Crystal	Symmetry	Functional	Maximum on-site magnetic moment [μB]	J$_{s}$ [T]	Absolute value of the spin polarization at E$_{F}$ [%]	E(lowest non-FM order) − E(FM) [meV per magnetic atom]
GdCoIr4	P63/mmc	DFT-r2SCAN	7.03	0.00	0.0	-68